Computed values

Compound  Space group  Functional  Result
VFe4Sn  F-43m, No. 216  r2SCAN  μ_V -2.15 μB; μ_Fe 2.82 μB
Rb2MgH3F  Immm, No. 71  r2SCAN  magnitude of CQ(Mg) 5.58 MHz; highest-frequency Mg NQR line 1.67 MHz; F-site Vzz 4.73 ×10²¹ V/m²; F quadrupolar asymmetry parameter ηQ 0.14
Ba8RhPt2Sn  Cmmm, No. 65  r2SCAN  Rh-site Vzz -3.19 ×10²¹ V/m²; Rh quadrupolar asymmetry parameter ηQ 0.68; Sn-site Vzz 14.6 ×10²¹ V/m²; Sn quadrupolar asymmetry parameter ηQ 0.98
Ag2Nb4O7(SeO3)4  P-1, No. 2  r2SCAN+SOC  r2SCAN band gap with spin-orbit coupling 1.89 eV